Formula & Space group & Functional & Average distance from the Se site to its first coordination shell [Å] \\
\hline
H2InFeSe4 & Pm & PBEsol & 2.219 \\
Se$_6$Si$_2$Sn & C2 & PBE & 2.317 \\
Se$_8$Sn$_7$Zn & Cm & rev-vdW-DF2 & 2.892 \\
PSe$_3$Sn & P2$_1$/c & PBE & 2.218 \\
AlGaSe$_3$ & Cm & PBEsol & 2.521 \\
LiMn$_2$NaSe$_4$ & Pm & PBE & 2.660 \\
NbSe$_5$Ta & P2/m & PBEsol & 2.445 \\